Bi1 F6 N1 O2 [Cmmm] / rVV10 / lowest optical phonon at the zone centre (negative if imaginary) -36.24 cm⁻¹
ordered In1.5Al0.5S3 [Cm], at a pressure of 6 GPa / HSE06+D3 / lowest optical phonon at the zone centre (negative if imaginary) -61.21 cm⁻¹
Mo1 O4 Sn1 [P2_13] / PBEsol / lowest optical phonon at the zone centre (negative if imaginary) 47.99 cm⁻¹
RuSn2 [I4/mcm], +2% biaxial strain in the (110) plane, other dimensions held / PET-OMAD-S (machine-learned potential) / lowest optical phonon at the zone centre (negative if imaginary) 76.32 cm⁻¹
Ca2 In1 Sn1 [P4/mmm] / PBEsol / lowest optical phonon at the zone centre (negative if imaginary) 45.61 cm⁻¹
Al1 Ta1 Ti1 [P6_3/mmc] / PET-MAD-S 1.6 (machine-learned potential) / lowest optical phonon at the zone centre (negative if imaginary) 120.8 cm⁻¹
SnPtGe [F-43m] / AM05 / lowest optical phonon at the zone centre (negative if imaginary) 133.7 cm⁻¹
Li2SiO3 (lithium metasilicate) [Cc] / PBEsol / lowest optical phonon at the zone centre (negative if imaginary) 184.8 cm⁻¹ / mean electronic relative permittivity 2.738 / long-wavelength refractive index (mean over directions) 1.655 [experimental value: Li2SiO3 (amorphous): refractive index 1.559 (at 589 nm)]
EuMg2Au [Cmcm] / HSE06 / lowest optical phonon at the zone centre (negative if imaginary) 49.26 cm⁻¹
Bi2 Ca8 N2 Se1 Te1 [Amm2] / PBEsol / lowest optical phonon at the zone centre (negative if imaginary) 46.08 cm⁻¹
Pt2 Sc3 [P-3m1] / PET-MAD-S 1.6 (machine-learned potential) / lowest optical phonon at the zone centre (negative if imaginary) 97.73 cm⁻¹
In2AsN [P4/mmm], at 4 GPa / r2SCAN / lowest optical phonon at the zone centre (negative if imaginary) -170.3 cm⁻¹